{"compound": "amorphous gallium-zinc oxide (1:2 Ga:Zn)", "system": "O atom (bonded to 1 Ga and 2 Zn; 3.72 Å from the defect) at interstitial H (charge -1; as H on metal; nearest metals Ga at 1.6 Å, Zn at 2.9 Å, Zn at 3.1 Å, Ga at 3.2 Å and Zn at 3.4 Å)", "method": "HSE06 on r2SCAN geometries", "remark": "such values missed their lab check; a learned potential made the glass; usually not the lowest form at this charge; the sign means little, as η is near 1", "NQCC C_Q for ¹⁷O [MHz]": 5.26}
{"compound": "amorphous InGaZnO_x (In/Ga/Zn molar ratio 1/4/1)", "system": "O atom (bonded to 1 In and 2 Ga; 2.93 Å from the defect) at an O vacancy (charge 0; the missing O was bonded to 1 In, 2 Ga and 1 Zn; nearest metals Ga at 1.5 Å, Zn at 1.7 Å, Ga at 2.3 Å, In at 2.3 Å and Ga at 3.5 Å)", "method": "r²SCAN", "remark": "such values missed their lab check; a learned potential made the glass", "NQCC C_Q for ¹⁷O [MHz]": 5.71, "asymmetry parameter of the nuclear quadrupole interaction": 0.55}
{"compound": "amorphous In-Zn oxide (In:Zn = 2:1)", "system": "O atom (bonded to 4 In; 2.93 Å from the defect) at an O vacancy holding two H (charge +2; as one H on metal and a hydroxyl; the missing O was bonded to 4 In; nearest metals In at 1.9 Å, In at 2.4 Å, In at 2.5 Å, In at 2.9 Å and Zn at 3.5 Å)", "method": "LAK on r2SCAN geometries", "remark": "such values missed their lab check; a learned potential made the glass", "NQCC C_Q for ¹⁷O [MHz]": 2.47}
{"compound": "amorphous InGaZnO_x (In/Ga/Zn molar ratio 2/3/1)", "system": "O atom (bonded to 1 In and 2 Ga; 3.45 Å from the defect) at an O vacancy (charge 0; the missing O was bonded to 3 In; nearest metals In at 1.4 Å, In at 2.1 Å, In at 2.2 Å, Ga at 3.1 Å and Zn at 3.3 Å)", "method": "r²SCAN", "remark": "such values missed their lab check; a learned potential made the glass", "NQCC C_Q for ¹⁷O [MHz]": 4.15, "asymmetry parameter of the nuclear quadrupole interaction": 0.89}